Simulation summary

Calculations on the band of the skeletal bend at Mo bonded to five C and O (mixed with the skeletal bend at O bonded to C and Hf; skeletal bend at C bonded to Mo and O; the 3rd highest in wavenumber of 3 such; one mode per cell) at the reacting site after the step Mo(CO)6 → Mo(CO)5* + CO on hydroxylated monoclinic HfO2(-111), with 2.3 terminal OH and 2.3 bridging OH per nm² (1.3 nm² cell) with r2SCAN+rVV10 (remark: such values missed their lab check in r2SCAN+rVV10; the product may have lower forms) yield a harm. freq. of 558 1/cm and a harmonic wavenumber ν̃ of the deuterated analogue (D instead of H) of 559 1/cm.

With RPBE//r2SCAN+rVV10, we obtain for the reaction SiMe3(NMe2) → SiMe3* + NMe2* (SiMe3(NMe2) = (dimethylamino)trimethylsilane) on Ru(0001), with a full layer of H in fcc hollows (1.01 nm² cell) (remark: r2SCAN+rVV10 missed its lab check on barriers) a reaction barrier from the adsorbed state of 2.99 eV and a transition-state energy relative to the separated reactants of 3.40 eV.